DFT results

Within r²SCAN with HSE06 band edges, Zr substituting for Tm in orthorhombic B5O12Tm3 (Pmna, orthorhombic) (on the 4e position, fractional coordinates 0.13, 0, 0) (remark: 4f levels left out) is found to have a (+1/0) level relative to the valence band maximum of 4.91 eV, a (+1/0) level's depth below the conduction band minimum of 2.26 eV, a (0/-1) level relative to the valence band maximum of 7.09 eV and a (0/-1) level's depth below the conduction band minimum of 0.08 eV.
Within r²SCAN with HSE06 band edges, Zn on In's site in ZnInAlO4 (Cmcm) (remark: further charges may be stable) is found to have a number of singly occupied orbitals in the 0 charge state of 1 and a number of singly occupied orbitals in the -1 charge state of 0.00.